Calculated properties

rev-vdW-DF2 gives N2H4(ads) on Ru(10-15) at a preadsorbed DMBD coverage of 1.2 nm⁻² (1.69 nm² cell, dmbd: 2,3-dimethylbutadiene) a minimum bond length from adsorbed-species nitrogen to surface ruthenium of 2.19 angstrom, a length of the longest N-H bond within the adsorbed species of 1.05 angstrom and a N–N bond distance in the adsorbate of 1.46 angstrom. DD-r²SCAN gives the point defect V_Zn in zinc blende ZnSe [F-43m, cubic] (net spin 0 μB at charge 0 and 1 μB at charge -1, in a metastable form at charge -1) (remark: from an extrapolated curve; such values missed their lab check) a Franck–Condon relaxation energy in charge state 0 after a vertical transition from charge state -1 of 0.82 eV. RPBE on rescaled r²SCAN geometries predicts that a free-standing 1.9 nm thick (10-10) film of Pt2Al3 [P-3m1, trigonal] (16 atomic layers, both faces Al-terminated, 300 K, current along [0001]) (remark: not checked against measurements) has a ballistic-limit G/W (chemical potential shift Δμ = -0.2 eV) of 7.73 G₀/nm, a ballistic-limit G/W (chemical potential shift Δμ = -0.1 eV) of 6.71 G₀/nm, a ballistic-limit G/W (chemical potential shift Δμ = +0.1 eV) of 5.80 G₀/nm and a ballistic-limit G/W (chemical potential shift Δμ = +0.2 eV) of 5.88 G₀/nm. r²SCAN-D4//ωB97X-D3(BJ) gives the gas-phase silylation VCl4 + SiH4 → V(SiH3)Cl3 + HCl (remark: not checked against measurements) a H(products) − H(reactants) at 298 K of 125.4 kJ/mol. ωB97M-V/C-PCM//B3LYP-D4 gives the aqueous Si(SiH3)3–F + H2O reaction (Si–F cleavage, cluster model of Si following a halogen etch) (6 further explicit waters, in pure water, associative path) (remark: this method missed its lab check; rough, as its top isn't a saddle) a Gibbs free energy barrier at 25 °C (largest rise from the reactants or any preceding minimum) of 80.3 kJ/mol and a common logarithm of the transition-state theory (TST) rate per bond per second in pure water at 25 °C of -1.3. PW6B95-D3(BJ)//ωB97X-D3(BJ) predicts that the reactant complex of the gas-phase abstraction Nb((CH3)3CN)(N(CH3)2)3 + OH → Nb(CH3C(CH2)(CH3)N)(N(CH3)2)3 + H2O (doublet) (remark: not checked against measurements) has a relative enthalpy ΔH at 298 K (isolated reactants taken as zero) of -205.3 kJ/mol. transition-state theory on r²SCAN+rVV10 predicts that the reaction Si-CH3 + H2S → Si-SH + CH4 of one molecule with one Si-CH3 bond in hydrogenated a-SiC containing 42 atom % H (Si40C44H60 supercell) (at one 1.85 Å bond picked for a low transition state, with the attacked Si bonded to 4 C, and the leaving C to 3 H and 1 Si at angles of 105°, 111° and 116° to the bond) (remark: not checked against measurements; the glass is a bond-switching model; no tunnelling or back reaction) has a log10 of the pre-exponential factor in s⁻¹ at 25 °C, including the zero-point contribution of 13.3, a log10 of the rate constant in s⁻¹ from the pre-reaction complex at 400 °C of -0.6, a log₁₀ of the pseudo-first-order rate constant per bond in s⁻¹, in equilibrium with gas at 1 bar and 400 °C of -9.7, a log10 of the pre-exponential factor in s⁻¹ at 400 °C, including the zero-point contribution of 13.1, a log10 of the rate constant in s⁻¹ from the pre-reaction complex at 900 °C of 5.2 and a log₁₀ of the pseudo-first-order rate constant per bond in s⁻¹, in equilibrium with gas at 1 bar and 900 °C of -3.2. DFT-HSE06 predicts that the Sr_Hf-Sc_Hf associate in hafnium zirconate [Pc, monoclinic] (polar orthorhombic phase, Hf and Zr in alternate (001) planes, charge 0, spin 1/2, about C1 symmetry, nucleus: O with 2 Hf at 2.04 to 2.13 Å and 1 Zr at 2.16 Å, 4.56 Å from the atom with the most spin) (remark: a lower, rearranged state exists) has a ¹⁷O A_iso of -2.55 MHz, a ¹⁷O anisotropic HFCC A_aniso (A∥ = A_iso + 2A_aniso) of -2.68 MHz, a nuclear quadrupole coupling constant of ¹⁷O of 1.49 MHz, an asymmetry parameter η of 0.62, a ∫(ρ↑ − ρ↓) dV over the atom's Voronoi cell of 0.015 electrons and a p-orbital spin population in the atom's PAW sphere of 0.013 electrons. DFT-r2SCAN predicts that La on Hf's site in HfSiO4 [I41/amd] (net spin 2 μB at charge +1 and 1 μB at charge 0) (remark: less sure for a partly filled level; one charge would lose its carrier to a band; depends on the cell's size; such values missed their lab check) has a Franck–Condon relaxation energy in charge state +1 after a vertical transition from charge state 0 of 0.32 eV, a Huang–Rhys factor on the q = +1 potential energy surface, starting from the q = 0 structure of 3.8, a ħω_eff, charge state q = +1, along the +1/0 configuration coordinate of 28 meV, a Franck–Condon relaxation energy in charge state 0 after a vertical transition from charge state +1 of 0.33 eV, a Huang–Rhys factor on the q = 0 potential energy surface, starting from the q = +1 structure of 4.0 and a ħω_eff, charge state q = 0, along the +1/0 configuration coordinate of 32 meV. HISS predicts that Se on O's site in monoclinic ZrO2 [P21/c] (on the O site with 3 Zr neighbours at a mean 2.09 Å, net spin 0 μB at charge +8 and 1 μB at charge +7) (remark: it has rearranged away from the named sites; one charge is never the lowest (negative U); an unsure charge correction; the host also self-traps holes; such values missed their lab check) has a vertical excitation energy from the VBM to the defect level, initial charge state +8 of 4.12 eV. DFT-r2SCAN predicts that ZrO2 (polar orthorhombic, No. 29) doped with Mg and Ta on 6.25% and 12.5% of the cation sites respectively (stress-free, one quasi-random Zr26Ta4Mg2O64 cell) (remark: not checked against measurements) has a polycrystalline bulk modulus in the Hill approximation of 185 GPa and a VRH shear modulus of 99 GPa. harmonic transition-state theory on RPBE//rev-vdW-DF2 predicts that the step MoO2Cl2* + Si* → MoO2Cl* + SiCl* on Mo(321) with a preadsorbed Si coverage of 5.4 nm⁻² (1.11 nm² cell) (remark: it may split as it lands; the barrier may be too low, as DFT didn't follow the whole path; may be too fast, as any rise to the separated fragments isn't counted) has a log10 k_fwd (s⁻¹ per site, unit coverages) at 200 °C of 3.5, a log10 k_fwd (s⁻¹ per site, unit coverages) at 300 °C of 5.1 and a log10 k_fwd (s⁻¹ per site, unit coverages) at 400 °C of 6.2. r²SCAN ΔSCF on r²SCAN+rVV10 geometries predicts that an N atom (in C10H26HfN3; bonded to H, C and Hf; accepting an H bond from O) of the adsorbed product of the step O-Hf(NEt2)3* → O-Hf(NHEt)(NEt2)2* + CH2=CH2 (earlier: Hf(NEt2)4 binds at O-H and loses NEt2 as HNEt2) on silanol-terminated SiO2 (α-cristobalite, (101) face) with 4.9 single ≡Si–OH sites per nm² (coverage 0.61 per nm²) (remark: not checked against measurements; the product may have lower forms) has a ΔBE(N 1s) relative to N bonded to 2 C and Hf in Hf(NEt2)4(g) of 0.54 eV and an initial-state part of the N 1s shift (relative to N bonded to 2 C and Hf in gaseous Hf(NEt2)4) of 0.74 eV. LAK ΔSCF on r²SCAN geometries predicts that an O atom (neighbours Ga at 1.93 Å (which has 3 O), Zn at 2.06 Å (5 O), In at 2.11 Å (6 O), In at 2.30 Å (6 O); 3.07 Å from the defect) at an O vacancy (charge 0; the missing O was bonded to 1 In, 1 Ga and 1 Zn; nearest metals Ga at 1.7 Å, Zn at 1.9 Å, In at 2.4 Å, Zn at 3.0 Å and Zn at 3.5 Å) in non-crystalline In–Ga–Zn oxide with [In]:[Ga]:[Zn] = 4:2:3 (remark: not checked against measurements; a learned potential made the glass) has an O 1s core-level shift (CLS) from the mean O binding energy in the pristine film of -0.32 eV. LAK on r²SCAN geometries predicts that heavily doped InGaZnO4 (R3m) in which 1.4×10²¹ scandium atoms per cm³ replace 11.1% of the gallium atoms (crystal with Ga and Zn in separate layers, periodic array of neutral dopants, at the undoped r2SCAN lattice, no spin-orbit coupling) (remark: not checked against measurements) has a dopant scattering strength for electrons 1.51 eV from the band edge at scattering vector 0.73 Å⁻¹, as rms matrix element times cell volume of 57 eV Å³. DFT-r2SCAN gives the perfect screw dislocation in aluminium arsenide [F-43m, cubic] (Burgers vector 1/2⟨110⟩, line along ⟨110⟩, core structure: glide set, reconstructed with a double period, dipole array with cores 20 Å apart) (remark: the same calculation in HSE06 missed its lab check) a HOMO position above bulk E_v, bulk bandgap 1.81 eV of 0.23 eV and a lowest unoccupied level relative to the bulk VBM (bulk band gap 1.81 eV) of 1.44 eV. DFT-HSE06 predicts that vacancy-mediated beryllium diffusion on the boron sublattice in c-boron nitride (path: the lowest for long-range travel, charge -4) (remark: the pair may not be bound; not checked against measurements) has a migration barrier of 3.55 eV, an activation volume for migration (positive when the barrier increases with pressure) of 0.8 Å^3, a minimum ∂E_m/∂ε_biax over orientations, (001) plane, tensile strain positive of -145 meV/%, a rate of change of the diffusion barrier with equibiaxial tensile strain in the (001) plane, highest value over orientations of 134 meV/%, a min. dE_m/dε over orientations (uniaxial stress ∥ [110], tensile ε > 0) of -98 meV/% and a highest change in migration barrier per unit tensile strain over all orientations, uniaxial stress along [110] of 77 meV/%. DFT-r2SCAN predicts that Cd migration by the vacancy mechanism in RhAl [Pm-3m] (on Rh's site, paired with a vacancy of Rh) (remark: not checked against measurements; an upper bound; activation energies built on it missed their lab check) has an activation energy for migration in three dimensions of 3.57 eV and a highest saddle-point energy for solute jumps, relative to the most stable solute–vacancy pair of 1.39 eV. rev-vdW-DF2 gives on Rh(100), the step Rh(cyclo-CH2CHCHCHCHCH)(a) → Rh(a) + cyclo-CH2CHCHCHCHCH(a) (remark: this method missed its lab check; a bond is so stretched that an adsorbate may be little more than its pieces) an activation barrier relative to the adsorbed reactant of 0.28 eV. HSE06 on r²SCAN geometries predicts that an O atom (bonded to 2 Ga and 1 Zn; 2.76 Å from the defect) at an O vacancy holding one H (charge -1; as H on metal; the missing O was bonded to 2 Ga and 1 Zn; nearest metals Ga at 1.5 Å, Ga at 1.5 Å, Zn at 2.0 Å, Zn at 3.8 Å and In at 3.8 Å) in amorphous InGaZnO4 (remark: such values missed their lab check; a learned potential made the glass; metals trap two of the electrons, and in HSE06 such forms are almost never as stable as charge +1) has a ¹⁷O C_Q of 5.57 MHz. binary-encounter-Bethe (BEB) theory on G0W0 levels//ωB97X-D3(BJ) gives gaseous Si(NH2)4 (name: tetraaminosilane) (remark: not checked against measurements) an electron energy at the ionization cross section maximum of 75 eV. LDA on r²SCAN+rVV10 geometries gives a 180° wall with an (100) wall plane in the polar o-phase (Pca2_1) of Zr0.75Hf0.25O2 (with the tetragonal pattern reversed and the polar layers in register, cations ordered with one Hf in each 12-atom cell) (remark: not checked against measurements; the functionals may have ended in unlike forms of the wall) a domain wall formation energy per unit area of 231.5 mJ/m². DFT-r2SCAN predicts that Ge segregant at the O-terminated Ir(111)/SiO2(0001) coincidence interface (SiO2 as α-quartz) (most stable interstitial site, one solute atom per 0.83 nm², matched at 13:4 surface cells, rotated by 13.9°, SiO2 strained by -0.4% and -0.4%) (remark: not checked against measurements; an idealized interface, with no sites tried inside the SiO2; the partner has distorted; may depend strongly on the coverage) has a segregation energy relative to a substitutional site in bulk Ir (negative = favorable segregation) of -2.01 eV. LAK with a full core hole on r²SCAN geometries predicts that an O atom (neighbours Zn at 1.90 Å (which has 4 O), In at 2.05 Å (5 O), In at 2.21 Å (4 O), In at 2.38 Å (6 O); 2.36 Å from the defect) at an O vacancy (charge 0; the missing O was bonded to 3 In; nearest metals In at 1.8 Å, In at 1.9 Å, In at 2.4 Å, Zn at 3.0 Å and In at 3.8 Å) in non-crystalline In-Zn oxide of metal composition In:Zn = 5:1 (1 eV broadening, energy scale calibrated to ZnO's measured peak) (remark: not checked against measurements; a learned potential made the glass) has a maximum cross-section σ_max of the 1st of 2 O K-edge absorption peaks of 1.01 Mb and a peak absorption cross section at the oxygen K edge (2nd peak out of 2) of 0.73 Mb. HSE06+D3(BJ) predicts that an O vacancy near the interface of an amorphous HfO2 layer on a WSe2 monolayer (4.6 Å into the amorphous HfO2 from interface 1, at a site bonded to 4 Hf, Fermi level at the VBM of monolayer WSe2, against O2 molecules) (remark: one site in one model; not checked against measurements) has a ΔH_f (q = +1) of 4.71 eV and a ΔH_f (q = 0) of 6.26 eV. rev-vdW-DF2 predicts that the reaction AlCl2I* → AlClI* + Cl* on Al-terminated Ni2Al3(10-11) has an Al-Cl bond length in the transition state (breaking bond) of 3.42 angstrom, an imaginary frequency of the transition state (magnitude, rigid slab) of 74 cm⁻¹, a net Bader charge of the adsorbate at the transition state of -1.50 e and a ZPE difference between transition state and initial state of -0.02 eV. rev-vdW-DF2 predicts that the band of the rock of CH3 bonded to N (mixed with the antisymmetric N-C stretch of CH3 bonded to N; the 3rd highest in wavenumber of 3 such; one mode per cell) at the reacting site after the step SiMe3(NMe2) → SiMe3* + NMe2* on bare Ag(111) (1.2 nm² cell) (remark: not checked against measurements; the product may have lower forms) has an IR intensity per cell with the field normal to the surface of 0.0 km/mol. r²SCAN+rVV10 gives N2H4 adsorbed on bare Ti(0001) (coverage 0.84 per nm², intact) (remark: the slab's magnetism is unchecked; the slab's magnetism is probably much exaggerated; at best metastable, as a reacted form is lower in r2SCAN+rVV10) a min. d(N–Ti), adsorbate N to surface Ti of 2.30 angstrom, a maximum change in N–N bond length upon adsorption of 0.018 angstrom and a largest change in N-H bond length on adsorption of 0.011 angstrom. harmonic transition-state theory on rev-vdW-DF2 gives isomerization of cyclic CCCHCHCH(ads) to CHCHCHCC(ads) over Hf/N-terminated HfN (100) (remark: this method missed its lab check on barriers; the saddle has no imaginary mode on a rigid slab; the barrier may be too low, as DFT didn't follow the whole path) a log10 k_fwd (s⁻¹) at 200 °C of 1.2, a log10 k_fwd (s⁻¹) at 300 °C of 3.4, a log10 k_fwd (s⁻¹) at 400 °C of 4.9 and a log10(k_−1/s⁻¹), reverse step, T = 300 °C of 6.5. r²SCAN on r²SCAN+rVV10 geometries predicts that a surface Co atom (bonded to 9 Co, and to C of the adsorbate; level with the adsorbate-free surface's top heavy atom; one of 2 alike) beside intact adsorbed C2H4 on bare Co(0001) (coverage 1.19 per nm²) has a ground-state QTAIM charge of Co of 0.07 e, a Bader charge of Co with the core hole (hole charge included) of -0.04 e, a m_spin at the Co site (ground state) of 1.78 μ_B and a site-resolved Co spin moment after core-hole creation of 0.48 μ_B. HSE06 on r²SCAN geometries gives an In atom (bonded to 5 O; 3.00 Å from the defect) at interstitial H (charge +1; as a hydroxyl; nearest metals Zn at 2.4 Å, Zn at 2.4 Å, In at 2.6 Å, Ga at 2.7 Å and In at 2.9 Å) in non-crystalline In–Ga–Zn oxide with [In]:[Ga]:[Zn] = 5:1:6 (remark: such values missed their lab check, which had only other elements; a learned potential made the glass) a nuclear quadrupole interaction constant C_Q(¹¹⁵In) of 211 MHz. LAK on r²SCAN geometries gives a Zn atom (bonded to 4 O at 1.92 to 2.11 Å) in non-crystalline Ga-Zn oxide of metal composition Ga:Zn = 1:2 (defect-free, quenched sample 6) (remark: such values missed their lab check; a learned potential made the glass) a zinc-67 quadrupolar coupling C_Q of -19.6 MHz.